First-principles data

## PtSi (platinum silicide) (Pnma), Pt-site Ti (Ti_Pt)
PBEsol + defect scattering theory results
remark: not checked against measurements; the crystal distorts easily, so it may depend on the cell
residual resistivity in the dilute limit (averaged over directions): 56.8 μΩ cm per at.%
residual resistivity in the dilute limit (along a): 55.2 μΩ cm per at.%
residual resistivity in the dilute limit (along b): 53.6 μΩ cm per at.%
residual resistivity in the dilute limit (along c): 61.6 μΩ cm per at.%

## Rh2Si (Pnma), off-center N on Si's site
RPBE + defect scattering theory results
remark: not checked against measurements
residual resistivity in the dilute limit (averaged over directions): 53.1 μΩ cm per at.%

## Ru (ruthenium metal) (P63/mmc), substitutional Sb atom (Sb_Ru)
RPBE + defect scattering theory results
residual resistivity in the dilute limit (averaged over directions): 8.44 μΩ cm per at.%

## Mo3Al (Pm-3n), interstitial F
RPBE + defect scattering theory results
remark: not checked against measurements
residual resistivity in the dilute limit: 24.6 μΩ cm per at.%

## CuAl2 (copper dialuminide) (I4/mcm), off-center substitutional S at the Al site
RPBE + defect scattering theory results
remark: not checked against measurements
residual resistivity in the dilute limit (averaged over directions): 10.3 μΩ cm per at.%

## WAl5 (P6322), interstitial O atom (O_i)
RPBE + defect scattering theory results
remark: not checked against measurements; only the initial slope, as a whole at.% may add far less
residual resistivity in the dilute limit (averaged over directions): 8.98 μΩ cm per at.%

## Al3Nb (niobium trialuminide) (I4/mmm), Al vacancy defect (Vac_Al), Al site (2b) in the TiAl3-type structure
PBEsol + defect scattering theory results
remark: not checked against measurements; only the initial slope, as a whole at.% may add far less; may not be converged with the cell's size
residual resistivity in the dilute limit (averaged over directions): 129 μΩ cm per at.%

## RhAl (rhodium aluminide) (Pm-3m), Rh vacancy defect (Vac_Rh)
LAK + defect scattering theory results
remark: not checked against measurements; may not be converged with the cell's size
residual resistivity in the dilute limit: 5.35 μΩ cm per at.%